- S on the Si site at the (112)[1-10] symmetric tilt grain boundary in C11b MoSi2, area per solute atom of 0.82 nm²: r2SCAN (remark: not checked against measurements) segregation energy at the most stable site, relative to a substitutional site in bulk MoSi2 (negative = favorable segregation) -1.11 eV